Task: estimate the PBEsol result for rhombohedral BeCd7SeTe7 (No. 160).
Answer: mean electron mass 0.07 m_e

Q: What does r2SCAN give for monoclinic Bi2Sb2SeTe5 (No. 8)?
A: The mean electron mass is 0.16 m_e.

Q: What does r2SCAN give for BaSrNb4O12 (P2/m) (+2.4% biaxial strain in the (100) plane, other dimensions held)?
A: The mean electron mass is 0.84 m_e.

Task: estimate the HISS result for triclinic C18H10Cl2O2S2 (No. 2) (-3.6% [100] uniaxial strain) (remark: doubtful).
Answer: mean electron mass 6.37 m_e